First-principles data

Sb2B3P4As (space group R3m) (on the lattice of Al2B3P4As) was studied in PET-MAD-S 1.6 (machine-learned potential), where its lowest optical-branch frequency at the BZ center (negative for an imaginary mode) equals -81.74 cm⁻¹.
tetragonal LiZn2InSe4 (space group I-42m, tetragonal) was studied in DFT-PBEsol, where its lowest optical-branch frequency at the BZ center (negative for an imaginary mode) equals 62.77 cm⁻¹, its one-third of the trace of the high-frequency dielectric tensor equals 6.877 and its directionally averaged long-wavelength refractive index equals 2.622.